{"formula": "single Li atom on S-deficient freestanding monolayer 1T-TiS2, one S atom removed from the top surface", "case": "at the saddle point for penetration through the sheet", "xc": "r2SCAN+rVV10", "distortion energy of the sheet [eV]": 0.71}
{"formula": "single W atom on unsupported pristine trigonal-prismatic (1H) monolayer WSe2 at 6% equibiaxial tensile strain", "case": "at the saddle point for penetration through the sheet", "xc": "r2SCAN+rVV10", "distortion energy of the sheet [eV]": 5.58}
{"formula": "Fe adatom on a free-standing 1H-WSe2 monolayer with a V_Se2 column vacancy (top and bottom Se of the same column missing)", "case": "at the saddle point for penetration through the sheet", "xc": "r2SCAN+rVV10", "distortion energy of the sheet [eV]": 3.71}
{"formula": "Sn single atom on pristine 1T-phase PtSe2 monolayer, free-standing", "case": "at the saddle point for penetration through the sheet", "xc": "r2SCAN+rVV10", "distortion energy of the sheet [eV]": 6.32}
{"formula": "one Ir atom on free-standing monolayer 1H-WSe2 with a vacancy of one W and three of its Se neighbours (cut from the upper face)", "case": "at the transition state for passing through", "xc": "r2SCAN+rVV10", "distortion energy of the sheet [eV]": 1.97}
{"formula": "Ti adatom on a free-standing 1H-TaS2 monolayer with a V_S2 column vacancy (top and bottom S of the same column missing)", "case": "at the saddle point for penetration through the sheet", "xc": "rev-vdW-DF2", "distortion energy of the sheet [eV]": 2.14}
{"formula": "one Pb atom on free-standing pristine monolayer 1H-TaS2", "case": "at the transition state for passing through", "xc": "rev-vdW-DF2", "distortion energy of the sheet [eV]": 6.34}
{"formula": "one Sr atom on free-standing monolayer 1H-TaS2 with one Ta vacancy", "case": "at the transition state for passing through", "xc": "rev-vdW-DF2", "remark": "the highest hop lies on one face, not in the crossing", "distortion energy of the sheet [eV]": 0.71}
{"formula": "isolated W atom on substrate-free 1H-MoS2 single layer with two side-by-side through-thickness S divacancies", "case": "at the saddle point for penetration through the sheet", "xc": "r2SCAN+rVV10", "distortion energy of the sheet [eV]": 2.95}
{"formula": "one Mn atom on free-standing monolayer h-BN with a 21.8° tilt boundary of pentagons and heptagons, with B-B bonds", "case": "at the transition state for passing through", "xc": "r2SCAN+rVV10", "distortion energy of the sheet [eV]": 5.02}
{"formula": "one Au atom on free-standing monolayer 1H-MoS2 with a 21.8° tilt boundary of pentagons and heptagons, with Mo-Mo bonds", "case": "at the transition state for passing through", "xc": "r2SCAN+rVV10", "distortion energy of the sheet [eV]": 2.22}
{"formula": "one Cu atom on free-standing pristine monolayer 1T-PtSe2", "case": "at the transition state for passing through", "xc": "r2SCAN+rVV10", "distortion energy of the sheet [eV]": 3.59}